Simulation summary

Calculations on PdIr$_{3}$Si$_{4}$ (Pm) with DFT (PBEsol) yield a lattice constant a of 5.468 Å, a lattice constant b of 3.386 Å, a lattice constant c of 6.143 Å, a density of 11.61 g/cm³, a mean distance to the nearest neighbour of 2.401 Å and a mean distance from Ir to its 10 nearest neighbours of 2.634 Å.
With DFT (PBE), we obtain for hexagonal close-packed rhodium a lattice constant a of 2.726 Å and a lattice constant c of 4.387 Å.
Calculations on TiNbSi4 (Pmma) with DFT (PBEsol) yield a lattice constant a of 3.567 Å, a lattice constant b of 3.519 Å and a lattice constant c of 13.66 Å.
With DFT (PBEsol), we obtain for O$_\text{N}$ (site 4 of 4) in In$_{3}$GaN$_{4}$ (P3m1) (1 out of 16) a lattice constant a of 3.453 Å, a lattice constant c of 11.29 Å, a mean distance from the doped site to its 4 nearest neighbours of 2.199 Å and a change in volume per atom of 0.581 %.
Calculations on Au$_\text{Ag}$ (site 1 of 5) in Ag$_{5}$CuSn$_{2}$ (Pm) (1 out of 20) with DFT (PBEsol) yield a lattice constant a of 5.055 Å, a lattice constant b of 4.673 Å, a lattice constant c of 5.928 Å, a mean distance from the doped site to its 12 nearest neighbours of 2.917 Å and a change in volume per atom of 0.092 %.
With DFT (PBEsol), we obtain for C$_\text{N}$ (site 2 of 8) in GeSi$_{5}$N$_{8}$ (Pm) (x_C = 12.5%) a lattice constant a of 7.836 Å, a lattice constant b of 2.912 Å, a lattice constant c of 7.843 Å, a mean distance from the doped site to its 3 nearest neighbours of 1.838 Å and a change in volume per atom of 2.683 %.
Calculations on YAg$_{2}$ (I4/mmm) with DFT-LDA yield a lattice constant a of 3.630 Å, a lattice constant c of 8.996 Å, a density of 8.535 g/cm³, a mean distance to the nearest neighbour of 2.941 Å and a shortest distance between two atoms of 2.933 Å. Measurements on it find a = 3.701, c = 9.201 Å (MoSi2 type).
With r2SCAN meta-GGA, we obtain for Ti$_\text{V}$ in TaVO$_{5}$ (Pnma) (1 out of 4) a lattice constant a of 11.98 Å, a lattice constant b of 5.577 Å, a lattice constant c of 7.018 Å, a mean distance from the doped site to its 4 nearest neighbours of 1.801 Å and a change in volume per atom of 1.358 %.